rearranged form of amorphous HfO2 with F, then modified (O replaced by 2 F: 1.7 per nm²), recoil ejection of HfF from the surface, kick along the outward normal to the group HfF as a whole, which has 1 Hf-O and 6 Hf-F bonds to the surface and whose Hf lies 1.76 Å below the highest atom, 1.19 nm² cell at 0 K, one trajectory after a recoil of 16.27 eV, the departing fragment being the kicked atoms with any ligands that hung on them, less any that have broken away
functional: r2SCAN molecular dynamics
remark: may be off, as the trajectory didn't conserve energy well; a learned potential made the glass
force pulling the departing fragment back at t = 143.41 fs: -3.33 eV/Å
force pulling the departing fragment back at t = 166.9 fs: 1.37 eV/Å
force pulling the departing fragment back at t = 193.82 fs: -0.04 eV/Å